First-principles data

* 15R-zinc monosulfide, -3.6% [11-20] uniaxial strain, lateral dimensions fixed: mBJ m_e* 0.27 m0; vs lab value: unstrained ZnS (phase not stated): electron mass = 0.28 m_e (at Γ)
* NbMoS₂Se₂ (P3m1), (0001) in-plane biaxial strain of +0.8%: PBE+D3(BJ) lattice strain perpendicular to the (0001) planes -0.260 %
* CoAg (P-6m2), uniaxial [1-100] strain of -1.2%: SevenNet-0 (machine-learned potential) E_strain 0.965 meV/atom, applied uniaxial stress (σ > 0 for tension) -1.750 GPa
* InAlNSb (P3m1), -2% uniaxial strain along [0001]: PET-OMat-S (machine-learned potential) E_strain 3.055 meV/atom, applied uniaxial stress (σ > 0 for tension) -2.179 GPa
* Ga₄Al₂P₃Sb₃ (P-4m2): SevenNet-0 (machine-learned potential) ΔH_f -0.27 eV per atom
* carborundum (P-6m2): GGA-PBE electronic density of states near the Fermi level (within about 0.2 eV) 0.291 states/eV per atom, ⟨v_F⟩ 10.65 10⁵ m/s
* LaTaO4 (P-4m2): GGA-PBEsol (remark: doubtful) computed smallest direct gap 2.549 eV
* Cr₃Ga (Pm-3n): GGA-PBEsol electronic density of states near the Fermi level (within about 0.2 eV) 0.656 states/eV per atom